Computed values

With r²SCAN on HSE06 geometries, we obtain for Mn_Si in diamond cubic silicon (Fd-3m) (charge -1, spin 2, about Cs symmetry, nucleus: Si with 3 Si at 2.32 to 2.36 Å and 1 Mn at 2.43 Å, 2.43 Å from the atom with the most spin, mean of 2 alike) (remark: may be spin-contaminated; the isotropic part lacks core polarization) an isotropic ²⁹Si hyperfine coupling a of 24.2 MHz and an axial ²⁹Si hyperfine coupling b (A∥ = a + 2b) of 1.06 MHz.
Calculations on the (O_i–Cl_C) defect complex in 4H-silicon carbide (4H polytype, charge 0, spin 1/2, on the quasi-cubic site of C, about Cs symmetry, nucleus: Si with 4 C at 1.87 to 1.90 Å and 1 Si at 2.59 Å, 2.59 Å from the atom with the most spin, mean of 2 alike) with DD-PBE0 on HSE06 geometries (remark: rough, as it's sensitive to the k-mesh; the isotropic part lacks core polarization) yield an isotropic ²⁹Si hyperfine coupling a of -21.4 MHz and an axial ²⁹Si hyperfine coupling b (A∥ = a + 2b) of -1.69 MHz.
With DD-PBE0 on HSE06 geometries, we obtain for the (V_Si–V_O) defect complex in α-quartz silica (P3221) (charge +1, spin 1/2, about C1 symmetry, nucleus: Si with 4 O at 1.60 to 1.64 Å, 4.33 Å from the atom with the most spin) (remark: this charge is never the stable one; the isotropic part lacks core polarization) an isotropic ²⁹Si hyperfine coupling a of 1.21 MHz and an axial ²⁹Si hyperfine coupling b (A∥ = a + 2b) of -0.27 MHz.
Calculations on C on Si's site next to a vacancy of N in beta-Si3N4 (P63/m) (charge -2, spin 1/2, on the N site with 3 Si at a mean 1.74 Å, about C1 symmetry, nucleus: Si with 3 N at 1.80 to 2.03 Å and 1 C at 1.97 Å, 1.97 Å from the atom with the most spin) with r²SCAN on HSE06 geometries (remark: the isotropic part lacks core polarization) yield an isotropic ²⁹Si hyperfine coupling a of -32.0 MHz and an axial ²⁹Si hyperfine coupling b (A∥ = a + 2b) of 2.28 MHz.
With r²SCAN on HSE06 geometries, we obtain for the (H_i–P_Si) defect complex in sinoite (disilicon dinitride oxide) (charge -1, spin 1/2, about C1 symmetry, nucleus: Si with 1 O at 1.62 Å and 3 N at 1.73 to 1.74 Å, 3.11 Å from the atom with the most spin) (remark: this charge is never the stable one; the isotropic part lacks core polarization) an isotropic ²⁹Si hyperfine coupling a of -19.2 MHz and an axial ²⁹Si hyperfine coupling b (A∥ = a + 2b) of -1.65 MHz.
With PBEsol on HSE06 geometries, we obtain for the (V_Si–V_Ge) defect complex in zinc blende Si0.5Ge0.5 (an ordered alloy, charge -1, spin 1/2, about C1 symmetry, nucleus: Si with 3 Ge at 2.40 to 2.51 Å, 5.75 Å from the atom with the most spin) (remark: the ground state is unsure; sensitive to the k-mesh; rough, as it's sensitive to the k-mesh; the isotropic part lacks core polarization) an isotropic ²⁹Si hyperfine coupling a of -9.05 MHz and an axial ²⁹Si hyperfine coupling b (A∥ = a + 2b) of 0.57 MHz.